With HSE06 hybrid DFT, we obtain for a Ge-for-N substitution (GeN) in gallium nitride (spin magnetic moments of 1 and 2 μB in charge states +4 and +3, respectively, metastable in charge state +4) (remark: it has rearranged away from the named sites; one charge is never the lowest (negative U); the same atoms are lower as another defect; the spin is unsure; a lower electronic state was found; one vibration describes it poorly; such values missed their lab check) a Huang Rhys factor (charge +4, from the geometry of charge +3) of 35, an effective phonon energy (charge +4, along the +4/+3 configuration coordinate) of 20 meV, a Huang Rhys factor (charge +3, from the geometry of charge +4) of 81, an effective phonon energy (charge +3, along the +4/+3 configuration coordinate) of 22 meV and an emission width at 0 K (electron capture at charge +4) of 0.38 eV.
Calculations on the gas-phase ion-pair formation e⁻ + AlH2(PH3) → AlH2⁻ + PH3⁺ + e⁻ with ωB97M-V//ωB97X-D3(BJ) (remark: not checked against measurements) yield a thermochemical threshold energy at 0 K of 9.23 eV.
With HSE06 on r2SCAN geometries, we obtain for an O atom (bonded to 1 In, 1 Ga and 2 Zn at 1.90 to 2.23 Å) in amorphous multicomponent oxide with In, Ga and Zn cations in a mole ratio of 2:1:3 (pristine structure from quench run 2) (remark: such values missed their lab check; a learned potential made the glass) a quadrupole coupling C_Q of ¹⁷O of 4.18 MHz.
With optB88-vdW//rev-vdW-DF2, we obtain for the reaction Ru(cyclo[C(CHCH3)CHCHCHCH])* → Ru* + cyclo[C(CHCH3)CHCHCHCH]* on Al-terminated RuAl(100) precovered with 7.4 Al per nm² (simulation cell of 1.07 nm² in the surface plane) (remark: the same calculation in rev-vdW-DF2 missed its lab check on clean surfaces' barriers; an adsorbed state may be short-lived; a lower path, on which other bonds change too, may exist; only an estimate, as no saddle converged) a reverse activation barrier from the separately adsorbed products of 1.00 eV.
Calculations on the reaction acac* → CH3C(O)CHC(CH2)O* + H* on Ni/Si-terminated NiSi(111) (acac: acetylacetonate) with r2SCAN+rVV10//rev-vdW-DF2 (remark: not checked against measurements) yield a reaction energy (each species adsorbed separately) of -0.35 eV.
With rev-vdW-DF2, we obtain for Mo(NtBu)2(NMe2)2 adsorbed on bare W(110) (coverage 0.67 per nm², reacted: split into MoC10H24N3 (on W) and C2H6N (on W), 1 Mo-N bond opened) (remark: the same calculation in r2SCAN+rVV10 missed its lab check; other products may be lower) a reactive adsorption energy from the gas (negative if exothermic) of -4.88 eV.
With PBEsol on HSE06 geometries, we obtain for an interstitial C atom (C_i) in silicon (charge -1, spin 1/2, about Cs symmetry, nucleus: Si with 4 Si at 2.36 to 2.44 Å, 5.72 Å from the atom with the most spin) a net spin on the atom (in its Voronoi cell) of 0.035 electrons.
Calculations on the gas-phase dissociative ionization e⁻ + NiPr2 → (CH3)2CHNC(CH3)2 + H⁺ + 2 e⁻ (parent molecule: diisopropylaminyl radical) with ωB97M-V//ωB97X-D3(BJ) (remark: not checked against measurements) yield a thermochemical threshold energy at 0 K of 14.65 eV.
With r2SCAN-D4//ωB97X-D3(BJ), we obtain for the gas-phase dissociative ionization e⁻ + ZnH(NHtBu) → Zn(NHtBu)⁺ + H + 2 e⁻ (remark: not checked against measurements) a thermochemical threshold energy at 0 K of 10.78 eV.
With HSE06 hybrid DFT, we obtain for an O interstitial (O_i) in monoclinic zirconium dioxide (P21/c) (charge -1, spin 1/2, about C1 symmetry, nucleus: Zr with 7 O at 2.06 to 2.29 Å, 3.19 Å from the atom with the most spin) (remark: this charge is never the stable one; the sign means little, as η is near 1) a quadrupole coupling eQVzz/h of ⁹¹Zr of -21.0 MHz and a field-gradient asymmetry η of 0.94.
Calculations on the gas-phase dissociation YH(NHMe)2⁺ → Y(NHMe)2⁺ + H with ωB97M-V//ωB97X-D3(BJ) (remark: not checked against measurements) yield a dissociation energy at 0 K of 0.68 eV.
Calculations on polar orthorhombic (Pca21) ZrO2 with Ba on 9.38% of the cation sites and compensating vacancies on 4.69% of the O sites (stress-free, one quasi-random Zr29Ba3O61 cell, single domain, axis 1 the long one and 3 along the polarization as counted from fluorite) with r2SCAN+rVV10 (remark: not checked against measurements; the polar phase is strongly distorted) yield an elastic constant C44 of 71 GPa, an elastic constant C55 of 50 GPa and an elastic constant C66 of 59 GPa.
With rev-vdW-DF2, we obtain for the reaction 4/3 RhAl(s) + RhCp(CO)2(g) → 2/3 Al2O3(s) + 7/3 Rh(s) + 23/4 C(s) + 5/4 CH4(g) (remark: this method missed its lab check, putting depositions too far uphill) an electronic reaction energy of -7.49 eV, a reaction free energy with each gas at 1 bar (200 °C) of -6.91 eV, a reaction free energy with each gas at 1 bar (300 °C) of -6.79 eV and a reaction free energy with each gas at 1 bar (400 °C) of -6.66 eV.
Calculations on Mo(CO)6 adsorbed on Si0.5Ge0.5(100)-(2×1), with one H on each dimer atom (1.22 nm² cell) with rev-vdW-DF2//r2SCAN+rVV10 (remark: not checked against measurements; one random arrangement of the alloy) yield a molecular adsorption energy (negative if bound) of -0.36 eV.
With LAK with a full core hole on r2SCAN geometries, we obtain for an O atom (neighbours Ga at 1.85 Å (which has 4 O), Ga at 1.89 Å (4 O), Zn at 1.91 Å (3 O)) in underdense amorphous InGaZnO4 of density 4.75 g/cm³ (quenched, defect-free, sample ID 2, 1 eV broadening applied, energy calibrant: measured ZnO peak) (remark: not checked against measurements; a learned potential made the glass) a peak cross-section of the O K-edge absorption (1st of 2 peaks) of 1.62 Mb and a peak cross-section of the O K-edge absorption (2nd of 2 peaks) of 0.56 Mb.
With r2SCAN meta-GGA, we obtain for H_i in a-In-Ga-Zn-O (In:Ga:Zn = 4:1:1) (O site avg., first neighbours = 1 In + 1 Ga + 2 Zn) (remark: a learned potential made the glass; not checked against measurements) an energy relative to the average O site (charge +1) of 0.01 eV.
Calculations on a shorted metal-ferroelectric-metal structure of Pca2_1 Hf0.5Zr0.5O2(001) with Mo(110) as top and bottom electrodes (8 cation planes thick, ordered alloy, at +2% biaxial strain, bcc Mo strained to fit the film, abrupt single-domain model, polarization counted from cubic fluorite, at the interface that the polarization points toward) with r2SCAN+rVV10 (remark: not checked against measurements; the film reconstructed here) yield an areal density of contacts from the film's O to the electrode's Mo of 13.3 per nm², a shortest length of contacts from the film's O to the electrode's Mo of 2.13 Å, a mean length of contacts from the film's O to the electrode's Mo of 2.23 Å, an areal density of contacts from the film's Zr to the electrode's Mo of 15.8 per nm², a shortest length of contacts from the film's Zr to the electrode's Mo of 2.73 Å and a mean length of contacts from the film's Zr to the electrode's Mo of 3.28 Å.
Calculations on tetrakis(dimethylamido)hafnium adsorbed on a full inhibitor layer of N,N-dimethylaniline (bound by PhNMe2 → C8H10N* + ½ H2; 1.9 per nm²) on bare Ru(0001) (1.57 nm² cell) with rev-vdW-DF2//r2SCAN+rVV10 (remark: not checked against measurements) yield a molecular adsorption energy (negative if bound) of -0.77 eV.
Calculations on dissociative electron capture by gaseous WFCl3 to give WFCl2⁻ and atomic chlorine with PBE0-D3(BJ)//ωB97X-D3(BJ) (remark: not checked against measurements; a ground state's spin is unsure) yield a thermochemical threshold energy at 0 K of 2.34 eV.
Calculations on a free-standing (011) film of 8 cation layers cut from polar orthorhombic (Pca21) HfO2 (polar axis c, with 3 HCl taken up on each face per 37 Å² cell) with one-shot HSE06 on r2SCAN+rVV10 orbitals and geometries (remark: not checked against measurements; it may have no barrier to the lower form; sensitive to the arrangement of H; only metastable; the k-mesh can miss a band edge) yield an ionisation energy (polarization's positive face) of 7.57 eV, an ionisation energy (polarization's negative face) of 8.15 eV, an electron affinity (polarization's positive face) of 3.17 eV, an electron affinity (polarization's negative face) of 3.75 eV and a theoretical band gap (counting any surface states) of 4.4 eV.
With ωB97M-V without VV10//ωB97X-D3(BJ), we obtain for gaseous BMe(AsH3) (name: (arsine)(methyl)boron) (remark: a ground state's spin is unsure) a dipole moment of 2.14 D.
With PBEsol on r2SCAN geometries, we obtain for slip along [001] on the (110) plane of cubic AlIr (Pm-3m) (ε_zz = −3% (z ∥ plane normal), enthalpy at the corresponding fixed σ_zz) (remark: not checked against measurements; the true top may lie between two points) a unstable stacking fault energy (also relaxed sideways) of 1119 mJ/m².
With rev-vdW-DF2, we obtain for dissociation of adsorbed Al(C2H5)3Cl into Al(C2H5)3* and Cl* on Al-terminated Al3Ti(110) (remark: this method missed its lab check; only an estimate, as no saddle converged; a reactant or product has no intact minimum; further bonds break past the saddle) an activation barrier from the adsorbed reactant of 0.43 eV.
With LC-ωPBE-D3(BJ)/SMD//B3LYP-D4, we obtain for acid hydrolysis of the Zr–N bond by aqueous H3O⁺ in the ZrF3-NHZr(OH)3 cluster model of an oxidized zirconium nitride surface (explicit solvation by 3 extra waters, 1 molar etchant, hydrolytic mechanism) (remark: this method missed its lab check; the change with temperature is unreliable; the metal has fewer neighbors than in many solids, so may react far more easily than its film; the metal may hold too few waters; ωB97M-V's barriers on metals are below measured ones; forms with a further bridge, which can be much lower, were left out) a log10 of the Eyring rate per bond in s⁻¹ (80 °C, 1 mol/L of etchant) of 3.8 and a log10 of the Eyring rate per bond in s⁻¹ (160 °C, 1 mol/L of etchant) of 5.5.
Calculations on a C atom (in C4HF5; bonded to F and 2 C, and to N of the surface) of reacted hexafluorobutadiene (split into C4HF5 (with H from the slab, on N) and F (with no bond to the surface)) on AlN(0001) with 0.75 ML NH2 and 0.25 ML NH3 together capping every top Al atom (surface concentration Γ = 1.00 nm⁻²) with PBEsol ΔSCF on r2SCAN+rVV10 geometries (remark: its lab check passed, but had no case like this; the slab has an unscreened polarization field; the slab's own field lowers the top's lines by roughly 0.55 eV against the substrate's; other products may be lower) yield a core-level C 1s binding energy (from the vacuum level of the adsorbate-free surface, calibrated to one measured line) of 292.19 eV.
Calculations on the transition state of the gas-phase ligand exchange MoH2Cp2 + SiH2Cl2 → MoHCp2Cl + SiH3Cl (reaction path with 2S+1 = 1) with ωB97X-D3(BJ) yield a magnitude of the imaginary frequency of 270 cm-1, a Mo-Si distance (additional bond between the two reactants) of 3.53 Å, a Mo-Si Mayer bond order (additional bond between the two reactants) of 0.12 and a total Hirshfeld charge on the first reactant's atoms of 0.54 e.
Calculations on diffusion of interstitial W in hexagonal zirconium diboride (P6/mmm) with r2SCAN meta-GGA (remark: not checked against measurements; a lower path may be missing) yield a migration barrier (within the (001) plane) of 2.31 eV, a upper bound on the migration barrier (in all three dimensions) of 2.51 eV and a migration barrier as a true interstitial, never resting on a host atom's site of 2.09 eV.
Calculations on the reaction Al(CH3CH(CH2)CH3)(Me-amd)* → Al(CH3CH(CH2)CH3)* + Me-amd* on Al-terminated θ-CuAl2(001) (Me-amd: N,N'-dimethylacetamidinate) with rev-vdW-DF2 (remark: this method missed its lab check; the saddle has no imaginary mode on a rigid slab; DFT didn't follow the whole path) yield an activation barrier from the adsorbed reactant of 0.88 eV.
With r2SCAN on HSE06 geometries, we obtain for interstitial N in bixbyite In2O3 (Ia-3) (charge 0, spin 1/2, about C1 symmetry, nucleus: In with 6 O at 2.07 to 2.30 Å, 2.99 Å from the atom with the most spin) (remark: the isotropic part lacks core polarization) an isotropic ¹¹⁵In hyperfine coupling a of -58.3 MHz and an axial ¹¹⁵In hyperfine coupling b (A∥ = a + 2b) of 0.96 MHz.
Calculations on TiO2:Hf (rutile, 1 Hf_Ti in 8 f.u.) ((110) film at +2% biaxial strain, space group Cm, the ideal rutile cell's axes a ≤ b) with DFT (PBEsol) (remark: not checked against measurements; for one orientation of the dopants) yield a lattice constant a of 4.654 Å, a lattice constant b of 4.654 Å, a lattice constant c of 3.036 Å, a volume per formula unit of 32.85 Å³ and a largest deviation of a cell angle from 90° of 2.4 degrees.
With DD-RSH-CAM, we obtain for a W-for-Nb substitution (WNb) in B-niobium(V) oxide (remark: a lower state may be missing) an emission width at 300 K (hole capture at charge 0) of 0.73 eV.
With DFT (PBEsol), we obtain for the (42-63) twin boundary in WC-type TaN (remark: not checked against measurements; a lower structure may exist) a grain boundary energy of 3.187 J/m².